First-principles data

r2SCAN with HSE06 band edges run on Cd1 Ga4 P4 S1 (space group R3m), substitutional Mg on the Ga site (Mg_Ga), site 3a at 0 0 0.59, in the growth that favours it most finished: formation energy with Fermi level in mid gap = 0.47 eV
r2SCAN with HSE06 band edges run on In6 O12 Te1 (space group R-3), substitutional F on the O site (F_O), site 18f at 0.02 0.22 0.4, in the growth that favours it most (remark: further charges may be stable) finished: formation energy with Fermi level in mid gap = -0.92 eV
r2SCAN+rVV10 with HSE06 band edges run on LiCaYBr6 (space group P-31c), Cr on Li's site, in the growth that favours it most finished: formation energy with Fermi level in mid gap = 0.42 eV
r2SCAN+rVV10 with HSE06 band edges run on Au3 Nb1 Te4 (space group P-43m), substitutional Hf on the Nb site (Hf_Nb), in the growth that favours it most finished: formation energy with Fermi level in mid gap = -0.09 eV
r2SCAN with HSE06 band edges run on F1 La3 Mo4 O16 (space group P-1), F monovacancy (V_F), in the growth that favours it most (remark: further charges may be stable) finished: formation energy with Fermi level in mid gap = -0.01 eV
r2SCAN+rVV10 with HSE06 band edges run on β-ZrNBr, Br self-interstitial (Br_i), in the growth that favours it most finished: formation energy with Fermi level in mid gap = 4.33 eV
r2SCAN with HSE06 band edges run on As3 N1 Sn2 Zn2 (space group C2), substitutional C on the N site (C_N), in equilibrium with the phases into which the crystal would decompose finished: formation energy with Fermi level in mid gap = 2.22 eV
r2SCAN with HSE06 band edges run on sodalite-type Mg4P6N12S, Mg self-interstitial (Mg_i), in the growth that favours it most (remark: further charges may be stable) finished: formation energy with Fermi level in mid gap = 2.99 eV
r2SCAN+rVV10 with HSE06 band edges run on Cd4Te2SeS (space group I-42m), Li on Cd's site, in the growth that favours it most finished: formation energy with Fermi level in mid gap = 0.51 eV
r2SCAN with HSE06 band edges run on Mg6 S1 Se5 (space group C2/m), substitutional F on the Se site (F_Se), site 4g at 0 0.33 0, in the growth that favours it most finished: formation energy with Fermi level in mid gap = 0.28 eV
r2SCAN+rVV10 with HSE06 band edges run on 2H-WTe2, interstitial H atom (H_i), in the growth that favours it most finished: formation energy with Fermi level in mid gap = 1.14 eV
r2SCAN+rVV10 with HSE06 band edges run on Se2 Si1 (space group I4/mcm), substitutional O on the Se site (O_Se), in the growth that favours it most finished: formation energy with Fermi level in mid gap = 1.06 eV
r2SCAN with HSE06 band edges run on Fe1 Si2 (space group Cmce), substitutional Ga on the Si site (Ga_Si), site 16g at 0.13 0.23 0.45, in the growth that favours it most finished: formation energy with Fermi level in mid gap = 0.33 eV
r2SCAN with HSE06 band edges run on Rh2O3(II)-type In2O3, O self-interstitial (O_i), in the growth that favours it most finished: formation energy with Fermi level in mid gap = 3.01 eV
r2SCAN+rVV10 with HSE06 band edges run on CaB5O8(OH)·H2O (space group P21/c), substitutional Li on the Ca site (Li_Ca), in the growth that favours it most (remark: further charges may be stable) finished: formation energy with Fermi level in mid gap = -0.03 eV
r2SCAN with HSE06 band edges run on O2 Sr1 Zn1 (space group Pnma), substitutional Li on the Sr site (Li_Sr), in the growth that favours it most (remark: further charges may be stable) finished: formation energy with Fermi level in mid gap = 0.83 eV
r2SCAN+rVV10 with HSE06 band edges run on Li2SnSe3 (space group Cc), Sn vacancy, in the growth that favours it most finished: formation energy with Fermi level in mid gap = 1.78 eV
r2SCAN with HSE06 band edges run on hexagonal WSi2 (space group P6222), substitutional Ge on the Si site (Ge_Si), in the growth that favours it most finished: formation energy with Fermi level in mid gap = 0.74 eV
r2SCAN+rVV10 with HSE06 band edges run on Ba2CaTe3 (space group P-3m1), N on Te's site, site 2d at 1/3 2/3 0.86, in the growth that favours it most finished: formation energy with Fermi level in mid gap = 3.01 eV
r2SCAN+rVV10 with HSE06 band edges run on Ag1 As1 Ba1 (space group P63/mmc), substitutional O on the As site (O_As), in the growth that favours it most finished: formation energy with Fermi level in mid gap = 3.17 eV
r2SCAN+rVV10 with HSE06 band edges run on wurtzite MgSe (space group P63mc), substitutional Sc on the Mg site (Sc_Mg), in the growth that favours it most (remark: further charges may be stable) finished: formation energy with Fermi level in mid gap = 0.14 eV
r2SCAN with HSE06 band edges run on Ca6 Hf1 O8 (space group Fm-3m), substitutional F on the O site (F_O), site 24e at 0.22 0 0, in the growth that favours it most (remark: further charges may be stable) finished: formation energy with Fermi level in mid gap = -0.88 eV
r2SCAN+rVV10 with HSE06 band edges run on monoclinic InSe (space group C2/m), substitutional S on the Se site (S_Se), in the growth that favours it most finished: formation energy with Fermi level in mid gap = 0.09 eV
r2SCAN with HSE06 band edges run on half-Heusler HoPdBi, Ho monovacancy (V_Ho), in the growth that favours it most finished: formation energy with Fermi level in mid gap = 0.86 eV